ωB97X-D3(BJ) run on gas-phase abstraction Ti(N(CH3)2)3Cp + H → Ti(CH3NCH2)(N(CH3)2)2Cp + H2 finished: Hirshfeld charge of Ti in the first product = 0.32 e, internuclear distance R(H–H) of the bond created in the second product = 0.76 Å, Mayer bond order of the new H-H bond in the second product = 1.00